First-principles data

[DFT-r2SCAN] β-gallium oxide (space group C2/m, #12), complex of a lithium atom occupying a gallium lattice site and a missing oxygen atom, charge 0, on the O site with 3 Ga at 1.84 to 1.94 Å and the Ga site with 4 O at 1.84 to 1.87 Å, atom: Li with 3 O at 1.79 to 1.82 Å, part of the defect: ground-state Bader charge of Li = 0.84 e
[DFT-r2SCAN] zirconium carbide (space group Fm3̄m, #225), lithium diffusion by exchange with a vacancy, on Zr's site, paired with a vacancy of Zr: QTAIM charge of Li in the ground-state configuration = 0.87 e, local magnetic moment on Li in the most stable configuration = 0 μ_B, ground-state relaxation volume = -3.4 Å^3, minimum Li-C distance in the ground state = 2.24 Å
[DFT-r2SCAN] purple plague (space group Fm3̄m, #225), lithium atom occupying a gold lattice site: net Bader charge of lithium = 0.78 e, μ(Li) = 0 μ_B, relaxation volume ΔV_rel = -1.8 Å^3, minimum Li-Al distance = 2.57 Å